Computed values

BaRh2Zn [R3m], neutral Rh-on-Zn antisite, 32-atom cell, from the pure elements by hybrid DFT (HSE06) (remark: doubtful: it includes the strain energy of another functional's geometry) => E_form 0.94 eV
LaRhSn5 [P4/mmm], neutral Rh-on-La antisite, 28-atom cell, from the pure elements by optB86b-vdW (remark: doubtful: it includes the strain energy of another functional's geometry) => E_form 2.59 eV
CaMn2NAs [Cmcm], neutral As-on-N antisite, 30-atom cell, from the pure elements by DFT (r2SCAN) => E_form 1.34 eV
AuPSr [I-4m2, no. 119], neutral interstitial oxygen atom, supercell size: 30 atoms, reference: pure elements by vdW-DF2 (remark: doubtful: it includes the strain energy of another functional's geometry) => E_form -2.82 eV
CdZn2O3 [Cc], neutral H interstitial, 36-atom cell, from the pure elements by DFT (r2SCAN) => E_form 0.46 eV
HfO8Si2Sn [Cmmm, no. 65], neutral interstitial hydrogen atom, supercell size: 48 atoms, reference: pure elements by DFT-PBEsol => E_form 1.74 eV
AlGeTe3, neutral missing germanium atom in a sheet, supercell size: 40 atoms, reference: pure elements by DFT-PBEsol => E_form 1.97 eV
CuI3 [P-1, no. 2], neutral missing copper atom, 32-atom cell, Cu-rich growth conditions by DFT (r2SCAN) => E_form 0.86 eV
BiK3Nb2O9 [P-3m1, no. 164], neutral missing potassium atom (site 1 of 2), supercell size: 30 atoms, reference: pure elements by MACE-MPA-0+D3(BJ) (machine-learned potential) => E_form 4.73 eV
N5Sc6 [C2/m, no. 12], neutral missing nitrogen atom (site 2 of 3), 33-atom cell, Sc-rich growth conditions by vdW-DF3-opt2 (remark: doubtful: it includes the strain energy of another functional's geometry) => E_form 0.27 eV
InTi3 [Fm-3m, no. 225], neutral interstitial nitrogen atom, 32-atom cell, Ti-rich growth conditions by MACE-MPA-0 (machine-learned potential) => E_form -3.02 eV
Ca2GeIr2Si [P4mm, no. 99], neutral missing calcium atom (14-fold site), supercell size: 24 atoms, reference: pure elements by DFT (r2SCAN) => E_form 2.05 eV
Ga4NP2Sb [Pmm2], neutral Ga vacancy (next to 4 P), 32-atom cell, from the pure elements by r2SCAN+SOC (remark: doubtful: it includes the strain energy of another functional's geometry) => E_form 3.10 eV
Ti4Cu3Al [P4mm], neutral Cu vacancy (site 3 of 3), 32-atom cell, from the pure elements by DFT (LDA) (remark: doubtful: it includes the strain energy of another functional's geometry) => E_form 1.60 eV
Bi2Sb2Se3Te3 [C2/m], neutral Te-on-Bi antisite, 30-atom cell, from the pure elements by MACE-MPA-0+D3(BJ) (machine-learned potential) => E_form 1.30 eV
O5PbTi2 [Pmmn, no. 59], neutral missing lead atom, supercell size: 32 atoms, reference: pure elements by DFT (LDA) (remark: doubtful: it includes the strain energy of another functional's geometry) => E_form 4.49 eV